Within r2SCAN, polar orthorhombic Hf0.25Zr0.75O2 (space group 29) with a cation-site Ti fraction of 6.25% (stress-free, one quasi-random Zr23Hf7Ti2O64 cell) (remark: not checked against measurements) is found to have a Hill bulk modulus of 173 GPa and a Hill shear modulus of 101 GPa.
Within binary-encounter-Bethe (BEB) theory on G0W0 levels//ωB97X-D3(BJ), gaseous HOI (name: hypoiodous acid) (remark: not checked against measurements) is found to have a total electron-impact ionization cross section at 70 eV of 7.12 Å², a total electron-impact ionization cross section at 100 eV of 6.80 Å², a total electron-impact ionization cross section at 200 eV of 5.27 Å², a total electron-impact ionization cross section at 500 eV of 3.04 Å² and a total electron-impact ionization cross section at 1000 eV of 1.83 Å².
An O atom (bonded to 1 In, 1 Ga and 1 Zn; 3.17 Å from the defect) at an O vacancy (charge +2; the missing O was bonded to 1 In, 1 Ga and 1 Zn; nearest metals In at 2.3 Å, Zn at 2.7 Å, Zn at 2.7 Å, Ga at 3.2 Å and Ga at 3.4 Å) in a-In–Ga–Zn–O with cation ratio In:Ga:Zn = 4:2:3 was studied in HSE06 on r2SCAN geometries (remark: such values missed their lab check; a learned potential made the glass; includes a lasting rearrangement of the glass), where its quadrupole coupling C_Q of ¹⁷O equals 4.68 MHz.
A C atom (in a molecule with no bond to the surface; bonded to 3 H and Si; one of 3 alike) of intact adsorbed SiMe3(NEt2) on Ru(0001) with 1 ML of H in fcc sites (coverage 0.99 per nm²) was studied in r2SCAN ΔSCF on r2SCAN+rVV10 geometries (remark: its lab check passed, but had no case like this; at best metastable, as a reacted form is lower; the hole is probably overscreened in this small cell; a charge-transfer final state, so the main line may lie higher), where its core-level C 1s binding energy (from the Fermi level, calibrated to one measured line) equals 284.45 eV.